Task: estimate the HSE06 result for Al on Hf's site next to La on Hf's site in monoclinic HfO2 [P21/c] (charge -1, spin 1/2, about C1 symmetry, nucleus: Hf with 7 O at 2.02 to 2.32 Å, 2.13 Å from the atom with the most spin) (remark: this charge is never the stable one; the isotropic part lacks core polarization).
Answer: ¹⁷⁷Hf A-tensor eigenvalue of smallest magnitude -22.1 MHz, hafnium-177 hyperfine interaction tensor eigenvalue with the middle absolute value -23.5 MHz and ¹⁷⁷Hf HFC principal value Aii (greatest in magnitude) -25.0 MHz